Calculated properties

With DFT-HSE06, we obtain for Co on Mg's site in MgO [Fm-3m] (with the pure elements as reservoirs) (remark: a hybrid suits this metal reservoir poorly; not checked against measurements) an energy of defect formation with the Fermi level at the gap centre of 2.50 eV, a most stable charge state with the Fermi level at midgap of 0.00 e, an E_f(q = +2, E_F = E_VBM) of 0.46 eV, an E_f(q = +1, E_F = E_VBM) of 0.80 eV, an E_f(q = 0, E_F = E_VBM) of 2.50 eV and an E_f(q = -1, E_F = E_VBM) of 7.60 eV.
Calculations on Cr on Zn's site in ZnInGaO4 [R3m] (with the pure elements as reservoirs) with r2SCAN with HSE06 band edges (remark: not checked against measurements) yield an energy of defect formation with the Fermi level at the gap centre of -2.55 eV and a most stable charge state with the Fermi level at midgap of 2 e.
With DFT-HSE06, we obtain for a Mo-on-B substitution in Al₇BN₈ [Cm] (chemically ordered alloy, elemental reservoirs (Δμ_i = 0 for all species)) (remark: a hybrid suits this metal reservoir poorly; not checked against measurements) an energy of defect formation with the Fermi level at the gap centre of 1.45 eV, a most stable charge state with the Fermi level at midgap of 1 e, an E_f(q = +3, E_F = E_VBM) of -3.22 eV, an E_f(q = +2, E_F = E_VBM) of -2.43 eV, an E_f(q = +1, E_F = E_VBM) of -1.08 eV and an E_f(q = 0, E_F = E_VBM) of 2.17 eV.
Calculations on a P-on-Sn substitution in tetragonal rutile tin(IV) oxide (using elemental reference phases for the atomic chemical potentials) with DFT-HSE06 (remark: not checked against measurements) yield an energy of defect formation with the Fermi level at the gap centre of 0.12 eV, a most stable charge state with the Fermi level at midgap of 1 e and an E_f(q = +1, E_F = E_VBM) of -1.31 eV.
With DFT-HSE06, we obtain for an interstitial Cr atom in diamond (carbon) (using elemental reference phases for the atomic chemical potentials) (remark: a lower state may be missing; a hybrid suits this metal reservoir poorly; not checked against measurements) an energy of defect formation with the Fermi level at the gap centre of 15.71 eV, a most stable charge state with the Fermi level at midgap of 0.00 e, an E_f(q = +2, E_F = E_VBM) of 14.09 eV, an E_f(q = +1, E_F = E_VBM) of 14.41 eV, an E_f(q = 0, E_F = E_VBM) of 15.71 eV and an E_f(q = -1, E_F = E_VBM) of 19.47 eV.
Calculations on a Si-on-Te substitution in monoclinic diarsenic tritelluride (at the 4i position with 3 As nearest neighbours, average bond length 2.82 Å, with elemental reservoirs) with r2SCAN+rVV10 with HSE06 band edges (remark: a lower state may be missing; not checked against measurements) yield an energy of defect formation with the Fermi level at the gap centre of 1.29 eV and a most stable charge state with the Fermi level at midgap of -2 e.
Calculations on a C-on-O substitution in ordered Hf₀.₅Zr₀.₅O₂ [P1̄] (ordered alloy, 2i site coordinated by 1 Hf, 2 Zr and 1 O (mean distance 2.20 Å), elemental reservoirs) with r2SCAN with HSE06 band edges (remark: not checked against measurements) yield an energy of defect formation with the Fermi level at the gap centre of 8.47 eV and a most stable charge state with the Fermi level at midgap of 3 e.
Calculations on a Ge-on-Zr substitution in zirconium(IV) oxide [P4₂/nmc] (using elemental reference phases for the atomic chemical potentials) with DFT-HSE06 (remark: a hybrid suits this metal reservoir poorly; not checked against measurements) yield an energy of defect formation with the Fermi level at the gap centre of 6.13 eV, a most stable charge state with the Fermi level at midgap of 0.00 e, an E_f(q = 0, E_F = E_VBM) of 6.13 eV and an E_f(q = -2, E_F = E_VBM) of 15.01 eV.
With r2SCAN with HSE06 band edges, we obtain for an interstitial Fe atom in β-moly disilicide (using elemental reference phases for the atomic chemical potentials) (remark: an unsure finite-size correction; a lower state may be missing; not checked against measurements) an energy of defect formation with the Fermi level at the gap centre of 3.42 eV and a most stable charge state with the Fermi level at midgap of -2 e.
Calculations on an interstitial O atom in 1T-hafnium(IV) sulfide (using elemental reference phases for the atomic chemical potentials) with r2SCAN+rVV10 with HSE06 band edges (remark: a lower state may be missing; not checked against measurements) yield an energy of defect formation with the Fermi level at the gap centre of -1.04 eV and a most stable charge state with the Fermi level at midgap of 0.00 e.
With rev-vdW-DF2 with HSE06 band edges, we obtain for an interstitial Si atom in α-gallium sesquioxide (using elemental reference phases for the atomic chemical potentials) (remark: a lower state may be missing; an unsure finite-size correction; not checked against measurements) an energy of defect formation with the Fermi level at the gap centre of -2.13 eV and a most stable charge state with the Fermi level at midgap of 4 e.
Calculations on a Sn-on-C substitution in tetraboron carbide [Cm] (substitutional 2a site bonded to 6 B, mean bond length at the site 1.74 Å, atoms exchanged with the pure elemental phases) with r2SCAN with HSE06 band edges (remark: not converged with the cell's size; not checked against measurements) yield an energy of defect formation with the Fermi level at the gap centre of 6.22 eV and a most stable charge state with the Fermi level at midgap of 0.00 e.
Calculations on an interstitial Cl atom in alpha-tellurium(IV) oxide (using elemental reference phases for the atomic chemical potentials) with rev-vdW-DF2 with HSE06 band edges (remark: a lower state may be missing; not checked against measurements) yield an energy of defect formation with the Fermi level at the gap centre of 1.68 eV and a most stable charge state with the Fermi level at midgap of -1 e.
Calculations on a Mo-on-In substitution in zinc-blende indium monophosphide (using elemental reference phases for the atomic chemical potentials) with rev-vdW-DF2 with HSE06 band edges (remark: not checked against measurements) yield an energy of defect formation with the Fermi level at the gap centre of 1.75 eV and a most stable charge state with the Fermi level at midgap of 1 e.
With r2SCAN with HSE06 band edges, we obtain for a Ni-on-In substitution in ordered In₀.₁₂₅Al₀.₈₇₅N [Cm] (chemically ordered alloy, elemental reservoirs (Δμ_i = 0 for all species)) (remark: not checked against measurements) an energy of defect formation with the Fermi level at the gap centre of 1.15 eV and a most stable charge state with the Fermi level at midgap of 0.00 e.
With r2SCAN with HSE06 band edges, we obtain for a F-on-O substitution in baddeleyite-type hafnium(IV) oxide (Wyckoff 4e, first shell of 3 Hf + 1 O, mean neighbour distance 2.19 Å, atoms exchanged with the pure elements) (remark: not checked against measurements) an energy of defect formation with the Fermi level at the gap centre of -0.81 eV and a most stable charge state with the Fermi level at midgap of 1 e.
With DFT-HSE06, we obtain for a Cl-on-O substitution in B-diniobium pentoxide [C2/c] (Wyckoff position 8f, coordinated by 2 Nb at 1.94 Å on average, all Δμ = 0) (remark: not checked against measurements) an energy of defect formation with the Fermi level at the gap centre of 1.65 eV, a most stable charge state with the Fermi level at midgap of 1 e, an E_f(q = +1, E_F = E_VBM) of -0.43 eV and an E_f(q = 0, E_F = E_VBM) of 3.18 eV.
With DFT-HSE06, we obtain for an interstitial Ru atom in γ-indium(II) selenide (using elemental reference phases for the atomic chemical potentials) (remark: a lower state may be missing; a hybrid suits this metal reservoir poorly; not checked against measurements) an energy of defect formation with the Fermi level at the gap centre of 1.55 eV, a most stable charge state with the Fermi level at midgap of 0.00 e, an E_f(q = +1, E_F = E_VBM) of 1.37 eV and an E_f(q = 0, E_F = E_VBM) of 1.55 eV.
Calculations on a Zr-on-Al substitution in yttrium aluminum garnet (Y₃Al₅O₁₂) (substitutional 16a site bonded to 6 O, mean bond length at the site 1.92 Å, atoms exchanged with the pure elemental phases) with rev-vdW-DF2 with HSE06 band edges (remark: not checked against measurements) yield an energy of defect formation with the Fermi level at the gap centre of -0.88 eV and a most stable charge state with the Fermi level at midgap of 1 e.
With DFT-HSE06, we obtain for an interstitial Mo atom in sphalerite zinc monoselenide (using elemental reference phases for the atomic chemical potentials) (remark: a lower state may be missing; a hybrid suits this metal reservoir poorly; not checked against measurements) an energy of defect formation with the Fermi level at the gap centre of 3.69 eV, a most stable charge state with the Fermi level at midgap of 2 e, an E_f(q = +3, E_F = E_VBM) of 0.69 eV, an E_f(q = +2, E_F = E_VBM) of 1.27 eV, an E_f(q = +1, E_F = E_VBM) of 2.62 eV and an E_f(q = 0, E_F = E_VBM) of 4.79 eV.
With rev-vdW-DF2 with HSE06 band edges, we obtain for an interstitial P atom in tetragonal lead(II) titanate (using elemental reference phases for the atomic chemical potentials) (remark: a lower state may be missing; not checked against measurements) an energy of defect formation with the Fermi level at the gap centre of 1.55 eV and a most stable charge state with the Fermi level at midgap of 3 e.
Calculations on a Si-on-Mo substitution in rhombohedral moly disulfide (using elemental reference phases for the atomic chemical potentials) with DFT-HSE06 (remark: a hybrid suits this metal reservoir poorly; not checked against measurements) yield an energy of defect formation with the Fermi level at the gap centre of 3.86 eV, a most stable charge state with the Fermi level at midgap of -2 e, an E_f(q = 0, E_F = E_VBM) of 4.39 eV, an E_f(q = -1, E_F = E_VBM) of 4.60 eV and an E_f(q = -2, E_F = E_VBM) of 5.20 eV.
With r2SCAN with HSE06 band edges, we obtain for a Ga-on-Bi substitution in Aurivillius-phase strontium bismuth tantalum oxide [Cmc2₁] (using elemental reference phases for the atomic chemical potentials) (remark: not checked against measurements) an energy of defect formation with the Fermi level at the gap centre of -0.44 eV and a most stable charge state with the Fermi level at midgap of 0.00 e.
With DFT-HSE06, we obtain for an interstitial Ta atom in c-boron monoarsenide (using elemental reference phases for the atomic chemical potentials) (remark: a lower state may be missing; a hybrid suits this metal reservoir poorly; not checked against measurements) an energy of defect formation with the Fermi level at the gap centre of 6.04 eV, a most stable charge state with the Fermi level at midgap of 1 e, an E_f(q = +2, E_F = E_VBM) of 5.06 eV, an E_f(q = +1, E_F = E_VBM) of 5.13 eV, an E_f(q = 0, E_F = E_VBM) of 6.13 eV and an E_f(q = -1, E_F = E_VBM) of 7.66 eV.